DFT results

SrMg₂Rh in R3m, Ca replacing Mg (site 1 of 2), 1-in-16 replacement
functional: PBEsol
substitution energy: 0.18 eV